non-crystalline In–Ga–Zn oxide with [In]:[Ga]:[Zn] = 3:1:1, In atom (bonded to 5 O; 3.52 Å from the defect) at an O vacancy (charge 0; the missing O was bonded to 2 In and 1 Ga; nearest metals In at 1.6 Å, Ga at 1.7 Å, In at 2.2 Å, In at 3.1 Å and Zn at 3.5 Å); HSE06 on r2SCAN geometries (remark: such values missed their lab check, which had only other elements; a learned potential made the glass); ¹¹⁵In quadrupolar coupling constant C_Q -248 MHz
ZrSiO4 [I41/amd], lanthanum-for-zirconium substitution neighboring hydrogen at an interstitial site, charge +1, spin 1/2, about C1 symmetry, nucleus: Si with 4 O at 1.60 to 1.68 Å, 1.68 Å from the atom with the most spin; r2SCAN on HSE06 geometries (remark: this charge is never the stable one); Voronoi spin population of the atom -0.008 electrons
initially bare tetragonal SrTiO3(001), SrO-ended, after adsorbing 7.4 HCl per nm², removal of one surface atom as SrCl2(g), 1.21 nm² cell; HSE06//r2SCAN+rVV10 (remark: not checked against measurements; a rebuilt layer, which a real surface needn't reach; an upper bound); removal energy of the most easily removed site found, with surface species providing any ligands 3.11 eV
a Ge dangling bond (backed by three Ge) near the interface of GeO2 on Ge(111), 1.0 Å into the Ge from interface 1, total charge 0, reaction: Ge• + H2 → Ge-H + H; LC-ωPBE (remark: one path at one site in one model; the released atom ends up bonded, not free; may include a change elsewhere in the stack; the reactants have a lower arrangement; not checked against measurements); activation energy of the forward reaction 1.37 eV; reaction energy, ΔE -0.25 eV
pristine (100) face of ZrN, ordered monolayer of the thiol C10H5F17S (R-SH → RS* + ½ H2, R = 1H,1H,2H,2H-perfluorodecyl), Γ = 3.82 molecules nm⁻², 2/cell; rev-vdW-DF2 (remark: not checked against measurements); energy of reaction per attached molecule starting from the unfunctionalised substrate and the gas (negative if downhill) -2.41 eV; reaction energy per unit area relative to the uncoated surface and gas-phase molecules (negative = favorable) -9.2 eV/nm²; surface work function prior to functionalisation 2.73 eV
LiF surface with (100) orientation, ligand transfer F* + SiBr4 → Br* + SiFBr3, which hands Br to a top Li atom (originally bonded to 5 F), simulation cell with a 1.18 nm² cross-section parallel to the surface; transition-state theory on RPBE//r2SCAN+rVV10 (remark: r2SCAN+rVV10 missed its lab check on barriers; the saddle may be that of another motion); log10 of the pseudo-first-order rate constant in s⁻¹ per free site, from the gas at 1 Torr and 150 °C -16.2; log10 of the pseudo-first-order rate constant in s⁻¹ per free site, from the gas at 1 Torr and 250 °C -13.0; log10 of the pseudo-first-order rate constant in s⁻¹ per free site, from the gas at 1 Torr and 350 °C -10.8
clean (0001) surface of ruthenium, band of the Si-C stretch of CH3 bonded to Si (one mode per cell) at the reacting site before the step SiMe3* → SiMe2* + Me* (earlier: SiMe3(NMe2) dissociates at its bond to NMe2), cell covering 1.0 square nanometres; r2SCAN+rVV10 (remark: such values missed their lab check in r2SCAN+rVV10); harmonic wavenumber 661 cm⁻¹
GeO2 in non-crystalline form, one N2 molecule; transition-state theory on r2SCAN+rVV10 (remark: not checked against measurements; a learned potential made the glass; uncertain by an order of magnitude or more; a real film may be far more permeable; in some cells the top is approximate, as no saddle converged); log10 of the permeability coefficient in mol/(m·s·Pa) at infinite dilution and 25 °C, median over 5 simulation cells -27.0; log10 of the permeability coefficient in mol/(m·s·Pa) at infinite dilution and 200 °C, median over 5 simulation cells -22.6; log10 of the permeability coefficient in mol/(m·s·Pa) at infinite dilution and 400 °C, median over 5 simulation cells -20.3
the reaction SiClI* → SiI* + Cl* on Si-terminated HfSi(210) (axes b < c < a); rev-vdW-DF2 (remark: not checked against measurements); ΔE_rxn (species adsorbed separately) -0.24 eV
wurtzite GaN [P63mc], Fe on Ga's site next to a vacancy of Ga, net spin 2 μB at charge 0 and 3 μB at charge -1; HSE06 + one-dimensional multiphonon theory (remark: the spin is unsure; may be a broken-symmetry spin state; the carrier changes its orbital on the way; from an extrapolated curve; other routes probably dominate; such values missed their lab check badly, and real capture can be far faster); hole-capture cross section of the -1 charge state at 450 K, direct multiphonon process 1.6e-18 cm²; C_p (300 K, direct multiphonon capture, defect charge q = -1 before capture) 7.3e-12 cm³/s; thermal activation energy of σ_p near 300 K, hole capture by the defect in charge state -1 0.03 eV
clean (111) surface of copper, C atom (in C2H6Al; bonded to 3 H and Al; one of 2 alike) of the adsorbed product of the step AlMe3 → AlMe2* + Me*, adsorbate coverage of 1.14 per nm²; r2SCAN+rVV10 (remark: the product may have lower forms); shortest C–H bond length 1.09 angstrom; longest C-H bond distance 1.10 angstrom; internuclear distance of the carbon-aluminum bond 1.97 angstrom; perpendicular height above the outermost heavy atom of the adsorbate-free substrate 3.2 angstrom
sixth intermediate in the aqueous cleavage of the Si-N bond of SiF2-NH in the ring SiF2NH(SiH2NH)2 (a cluster model of silicon nitride) by water (helped by H3PO4), 3 further explicit waters, etchant at 1 mol/L, associative path; at this point: adduct; B3LYP-D4/C-PCM; Si-N bond distance (bond to the leaving group) 1.724 angstrom; Si–O distance to the incoming group 1.662 angstrom; angle θ between the newly formed bond and the bond to the leaving group (LG) 124 deg
non-crystalline In–Ga–Zn oxide with [In]:[Ga]:[Zn] = 5:1:6, Zn atom (bonded to 4 O; to 5 O without the defect; 3.69 Å from the defect) at an O vacancy holding one H (charge +1; as H on metal; the missing O was bonded to 4 Zn; nearest metals Zn at 1.9 Å, Zn at 1.9 Å, Zn at 1.9 Å, Zn at 2.2 Å and Ga at 3.4 Å); r2SCAN (remark: such values missed their lab check; a learned potential made the glass); C_Q (e²qQ/h) of ⁶⁷Zn -15.0 MHz; η_Q 0.74
reaction AlCl* → Al* + Cl* on the Al/Ru-terminated RuAl(110) surface; RPBE//rev-vdW-DF2; E_a from the adsorbed reactant 0.93 eV; transition-state level on the energy profile, with the gas-phase reactant as zero -1.70 eV
CoSi2 [Fm-3m], randomly distributed S_Si substitutional defects, concentration 4% on the silicon sublattice, 2.9 per 100 sites overall, frozen ions, orientationally averaged; PBEsol + Kubo-Greenwood (remark: the extrapolation to zero broadening is over 20% unsure); ρ_res 11.2 uOhm cm; residual resistivity per unit defect concentration 3.9 μΩ cm per % of sites
α-SiO2 (cristobalite) (101) functionalized with 4.9 NH2 groups per nm², etch step (*O)2SiF2 + HCl(g) → (*O)SiClF2 + *OH (HCl breaking the Si-O back bond; once the site has reacted with 1 HF), computational cell spanning 1.63 nm² in the surface plane; HSE06-D3(BJ)//r2SCAN+rVV10 with a CCSD(T) cluster correction (remark: not checked against measurements; a proton is already shared or passed in the adsorbed state; the surface is metastable, as it has a lower form); reactant adsorption energy (negative if bound) -0.51 eV